{"compound": "TaRh5Zn4", "space_group": "P4/mmm", "method": "r²SCAN", "G [GPa]": 73.2, "Young's modulus of elasticity [GPa]": 195, "Poisson coefficient": 0.33, "mass density [g/cm^3]": 11.4, "bulk modulus B [GPa]": 194, "A_U": 0.85}
{"compound": "Pd12CuGa3", "space_group": "P4/mmm", "method": "r²SCAN", "reflectivity (450 nm) [%]": 59, "reflectivity (550 nm) [%]": 61, "reflectivity (633 nm) [%]": 63, "reflectivity (650 nm) [%]": 64}
{"compound": "Li4CuTeO6", "space_group": "C2", "method": "HSE", "computed smallest direct band-gap energy E_g,dir [eV]": 4.02, "bandgap calculated with spin–orbit coupling (SOC) [eV]": 3.96}
{"compound": "LiTiSn(PO4)3", "space_group": "R3c", "method": "r²SCAN", "mean atoms-in-molecules (AIM) charge on Li [e]": 0.93, "mean atoms-in-molecules (AIM) charge on Ti [e]": 2.47, "mean atoms-in-molecules (AIM) charge on Sn [e]": 2.80, "mean atoms-in-molecules (AIM) charge on P [e]": 3.92, "mean atoms-in-molecules (AIM) charge on O [e]": -1.50}
{"compound": "Na2Pb3ThTe6", "space_group": "C2/m", "method": "r2SCAN+rVV10", "Th–Te nearest-neighbor distance [angstrom]": 3.13, "Pb–Te nearest-neighbor distance [angstrom]": 3.19, "Na–Te nearest-neighbor distance [angstrom]": 3.22}
{"compound": "Y2Au3Zn6", "space_group": "P-62m", "method": "r²SCAN", "D(E_F) [per eV per atom]": 0.50}
{"compound": "C28H28CuN14", "space_group": "P-1", "method": "r2SCAN+rVV10", "G [GPa]": 6.6, "Young's modulus of elasticity [GPa]": 17.4, "Poisson coefficient": 0.32, "mass density [g/cm^3]": 1.57, "bulk modulus B [GPa]": 15.6, "A_U": 2.9}
{"compound": "MgZn5", "space_group": "Cmmm", "method": "r²SCAN", "volume per atom [Å^3/atom]": 15.2}